With r²SCANh, we obtain for LiAgMnTe2 in Fdd2 a mean atomic volume of 27.6 A^3/atom.
With r²SCAN, we obtain for Cs2RhPb4 in I4/mcm a magnetic moment of 0.00 μB/atom.
With r²SCAN, we obtain for Rh4CuGa3 in Im-3m a crystallographic density D_x of 10.71 g/cm3, an E_coh of 4.88 eV per atom and a density of states at the Fermi energy of 0.446 per eV per atom.
With optB86b-vdW, we obtain for YOCl in R-3m a crystallographic density D_x of 4.06 g/cm3 and an energy above the lowest-energy combination of other phases of -109 meV per atom.
With r²SCAN+rVV10, we obtain for LiAuO2 in Immm a magnetic moment of 0.00 μB/atom.
Calculations on Ba3Ta6Si4O26 in P-62m with G0W0 from r²SCAN yield a calculated difference between the direct and fundamental G0W0 band gaps without excitonic effects of 0.00 eV.
Calculations on sodium hexafluorobismuthate in R-3 with PBE yield a crystallographic density D_x of 3.80 g/cm3, an energy above the lowest-energy combination of other phases of -152 meV per atom and an E_coh of 3.49 eV per atom.
With r²SCAN, we obtain for KCuCoSe2 in Cccm a largest atomic magnetic moment of 2.19 μ_B, a magnetic polarization J of 0.00 T and an energy of the lowest non-ferromagnetic order relative to the ferromagnetic state of -119 meV per magnetic atom.
Calculations on Zr2Ni2H in Pm with r²SCAN yield a shear modulus of 55 GPa and a modulus of elasticity of 147 GPa.
With PBE, we obtain for Cr2Pd4Ge in I4/mmm an E_form of -0.19 eV per atom.
Calculations on Fe2InO4 in P1 with r²SCAN+U yield a magnetic moment of 0.00 μB/atom.
Calculations on TlMgBr3 in R-3 with HSE06 yield a calculated E_gap of 4.07 eV.